DFT results

AlCo (Pm$\bar{3}$m, #221), randomly located cobalt vacancy defects (V_Co), Co-site fraction 24%, overall site fraction 11.8/100, no phonons, direction-averaged
functional: LDA + Kubo-Greenwood on PBEsol geometries
remark: not checked against measurements
electrical resistivity in the T → 0 limit: 104 uOhm cm
ratio of residual resistivity ρ$_{0}$ to defect content: 8.8 μΩ cm per % of sites

gaseous AlCl2(NMe3), name: dichloro(trimethylamine)aluminium
functional: ωB97X-D3(BJ)
Al partial atomic charge (Hirshfeld): 0.22 e
Hirshfeld charge q(Cl) per atom: -0.27 e
Hirshfeld charge on the trimethylamine ligand: 0.31 e
Hirshfeld spin density on Al: 0.74
Hirshfeld spin density on each chlorine atom: 0.07
Hirshfeld spin population on the trimethylamine ligand: 0.11

the gas-phase dissociation Fe(O2CH)2 → Fe(O2CH) + O2CH
functional: PBE0-D3(BJ)//ωB97X-D3(BJ)
remark: not checked against measurements; a ground state's spin is unsure
bond cleavage energy at 0 K: 4.76 eV

a-HfO$_{2}$ (6.7 OH/nm²), reaction [C11H19O2]* + HfCp(NMe2)3 → NMe2* + [C11H19O2]Hf(C5H5)(NMe2)2* (HfCp(NMe2)3 = (cyclopentadienyl)tris(dimethylamido)hafnium) at a full inhibitor layer of 2,2,6,6-tetramethyl-3,5-heptanedione (enol) (bound by Hthd + OH* → C11H19O2* + H2O; 1.7 per nm²), less one molecule per cell,, A = 1.19 nm² per cell
functional: rev-vdW-DF2//r2SCAN+rVV10
remark: not checked against measurements; from a constrained structure, not a true saddle; one patch of a glass that a learned potential made
E$_{TS}$ relative to the separated reactants: 1.72 eV
energy barrier with respect to the adsorbed state: 2.63 eV